Computed values

Formula & Case & Theory & Remark & BE(Ru 3d5/2) relative to the Fermi edge with single-line experimental calibration [eV] & Ru 3d5/2 CLS relative to the substrate component [eV] \\
\hline
H-covered Ru(0001) (θ = 1 ML, fcc sites) & surface Ru atom (bonded to 4 H and 9 Ru; 0.1 Å above the adsorbate-free surface's top heavy atom) beside adsorbed atomic Br, coverage 0.99 per nm² & RPBE ΔSCF on r2SCAN+rVV10 geometries & a bond of the surface opens & 279.97 & -0.03 \\